DFT results

| Formula | Functional | Adsorption energy of the last O atoms [eV] | Mean O adsorption energy [eV] |
|---|---|---|---|
| O on the Pt(111) surface under +2% strain following a 10 L O2 exposure at 450 K | the mean of r2SCAN and BEEF-vdW | -1.24 | -1.24 |